Sr3CaCuAgSb2 in Pmm2, 1 + 1 superlattice / mBEEF (remark: doubtful: it includes the strain energy of another functional's geometry) / formation energy per atom -0.67 eV/atom
orthorhombic LuLaBaO2 in Pmmn, (2,2) superlattice / SOGGA / formation energy per atom -2.22 eV/atom
SnBiTe3 in P21/m / hybrid DFT (HSE06) (remark: doubtful: it includes the strain energy of another functional's geometry) / formation energy per atom -0.20 eV/atom
tetragonal Cu4Rh in I4/m / DFT (r2SCAN) / formation energy per atom 0.02 eV/atom
monoclinic ordered ZnGa0.5Al0.5 in C2/m / hybrid DFT (HSE06) / formation energy per atom 0.04 eV/atom
orthorhombic NiCoRh6 in Pmma, (2,2) superlattice / MACE-MPA-0 (machine-learned potential) / formation energy per atom 0.04 eV/atom
HfNbSi2C4 in Pm, 1 + 1 superlattice / hybrid DFT (HSE06) (remark: doubtful: it includes the strain energy of another functional's geometry) / formation energy per atom -0.06 eV/atom
AuIn in Pnma / r²SCAN+SOC (remark: doubtful: it includes the strain energy of another functional's geometry) / formation energy per atom -0.27 eV/atom [measured: AuIn (phase not stated): formation enthalpy = -10.8 kcal/mol (298.15 K)]
tetragonal Ni3CoGe2 in P4mm / DFT (r2SCAN) / formation energy per atom -0.16 eV/atom
monoclinic GeBiSe in C2/m / DFT-LDA (remark: doubtful: it includes the strain energy of another functional's geometry) / formation energy per atom -0.02 eV/atom
tetragonal HfGeO4 in I4_1/amd / DFT (r2SCAN) / formation energy per atom -2.88 eV/atom
tetragonal PtPdYb2Sb2 in P-4m2, (1,1) superlattice / DFT (r2SCAN) / formation energy per atom -1.07 eV/atom
orthorhombic Ag3InSb in Pmmn / DFT (r2SCAN) / formation energy per atom 0.03 eV/atom
A15 InNb3 / DFT (r2SCAN) / formation energy per atom -0.05 eV/atom
Zr2SnPt in C2/m, 4 + 4 superlattice / hybrid DFT (HSE06) (remark: doubtful: it includes the strain energy of another functional's geometry) / formation energy per atom -0.85 eV/atom
tetragonal MoCrB in P4/mbm, (1,1) superlattice / r²SCAN+rVV10 / formation energy per atom -0.27 eV/atom